Computed values

We ran LAK on r²SCAN geometries on an O atom (bonded to 1 Ga and 2 Zn; 3.54 Å from the defect) at an O vacancy (charge 0; the missing O was bonded to 2 In and 1 Ga; nearest metals In at 1.7 Å, In at 1.8 Å, Ga at 2.4 Å, Ga at 3.5 Å and In at 3.7 Å) in amorphous InGaZnO4 cooled from the melt at 270 K/ps (remark: such values missed their lab check; a learned potential made the glass; includes a lasting rearrangement of the glass) and found that its electric quadrupole coupling constant C_Q of the O-17 nucleus is 5.13 MHz.